Calculated properties

* Mg3Y3Au2Ga(10-10) slab (P-62m), slab thickness = 19.7 Å: MS-PBEl (remark: doubtful: it includes the strain energy of another functional's geometry) surface energy 1.29 J/m²
* BaPtAl6 (P4/mmm), Pt_Al⁰ (5-fold site), 32-site supercell: MS1 density of states within about 0.4 eV of the Fermi level 0.334 states/eV per atom
* Cu2Ni3Ge2 (R-3m): r2SCAN+rVV10 density of states within about 0.4 eV of the Fermi level 0.434 states/eV per atom
* HfTiZn2 (Fm-3m), V_Zn⁰, 32 atoms per supercell, pure elements as reference: WC (remark: doubtful: it includes the strain energy of another functional's geometry) defect formation energy 2.10 eV